Simulation summary

PET-MAD-S 1.6+D3(BJ) (machine-learned potential) gives a Te dopant on a S site in Ag3SbS2Se2 in C2 (1 out of 8) a substitution energy of 0.54 eV.
r²SCAN predicts that a Sr dopant on a Cd site in rock-salt CdS in Fm-3m (1 out of 16) has a substitution energy of -3.24 eV.
GGA-PBEsol predicts that the CaNi4Ge6(001) surface in I-42m (slab thickness = 8.7 Å) has a DOS within ~0.2 eV of EF of 0.459 states/eV per atom.
r²SCAN gives the neutral H interstitial in Y3GeTe2 in P-3m1 (24-site supercell, all Δμ = 0 relative to the elemental phases) a defect formation enthalpy ΔHf of 0.07 eV.
r²SCAN gives In3Ga2N5 in R3m a formation energy from the elements of -0.23 eV/atom.
r²SCAN predicts that the Sr2MgBi2(110) surface in Cmc2_1 (slab thickness = 14.1 Å) has a surface formation energy of 0.76 J m-2.
GGA-PBEsol gives an Al dopant on a Si site in PtSi2 in Pnnm (1 out of 16) a substitution energy of 0.14 eV.
PET-OMAD-S (machine-learned potential) predicts that Y2Pt10AlGa3 in Amm2 has an average volume per atom of 15.6 Å3/atom.
SG4 predicts that the neutral C interstitial in Y4Zn3Al in Pmmm (32-site supercell, all Δμ = 0 relative to the elemental phases) (remark: doubtful: it includes the strain energy of another functional's geometry) has a defect formation enthalpy ΔHf of -0.12 eV.
r²SCAN gives MgY4In3 in I4/mmm an a-axis lattice constant of 5.304 Å, a c-axis lattice parameter of 15.09 Å, a ρ of 5.667 g/cm3, a mean nearest-neighbour distance of 3.228 Å and a shortest interatomic distance d_min of 3.217 Å.
GGA-PBEsol gives a Mo dopant on a Zn site in ZnTa2O6 in P4_2/mnm (1 out of 4) a substitution energy of 1.43 eV.
HISS gives the Pd3In(311) surface in Pm-3m (slab thickness = 3.6 Å) a theoretical energy gap of 0.00 eV.